DFT results

WC gives Ir3Mn in P4/mmm, tetragonal (biaxially strained by +2.25% in the (110) plane, cell otherwise fixed) (remark: not the ground state) a calculated E_gap of 0.0 eV. MS0 gives MgCa3O in Pm-3m, cubic a calculated E_gap of 0.0 eV. When Mo3Ir (Pm-3n) at ambient pressure is measured, the band gap is 0 eV (a metal, no gap). DFT-HSE06 predicts that Mo3Ir in Pm-3n (at 7.5 GPa) has a calculated E_gap of 0.0 eV. Experimentally, unstrained ZnTa2O6 (Pbcn) has a band gap of 4.36 eV. DD-r2SCANH predicts that trirutile zinc tantalate (under uniaxial strain of -3% in the [001] direction) has a calculated E_gap of 5.1 eV. HSE12 predicts that In2AuAg in P4/mmm, tetragonal (pressure: 10 GPa) has a calculated E_gap of 0.0 eV. DFT-PBEsol predicts that MgIn2HfO6 in R3 (-1.5% uniaxial strain along [11-20]) has a calculated E_gap of 2.6 eV. HISS+SOC gives In3Al2NAs4 in R3m (on the lattice of In3Al2NP4) a calculated E_gap of 0.0 eV. DFT-HSE06 predicts that In4HgAs4S in R3m, rhombohedral (in the unit cell of HgIn4P4S) has a calculated E_gap of 0.7 eV. DFT-HSE06 gives D022 TaPd3 in I4/mmm a calculated E_gap of 0.0 eV. DFT-HSE06 gives AlW2Nb3 in P4/mmm, tetragonal a calculated E_gap of 0.0 eV. Experiment gives MgO (magnesia, Fm-3m) a band gap of 7.8 eV. DFT-HSE06 predicts that MgO in P63/m has a calculated E_gap of 4.9 eV. DFT-HSE06 predicts that Rh2LaB2P in I4/mmm, tetragonal has a calculated E_gap of 0.0 eV. r2SCANh gives InSbS4 in P2/m a calculated E_gap of 1.1 eV. revPBE0+SOC gives Li2TaNbO6 in Amm2 (+0.5% biaxial strain in the (001) plane) a calculated E_gap of 5.9 eV. DFT-HSE06 predicts that Zr2Sc8CdMg in I4/mmm, tetragonal has a calculated E_gap of 0.0 eV. HISS+SOC predicts that AlTaZrC in P63mc, hexagonal has a calculated E_gap of 0.0 eV.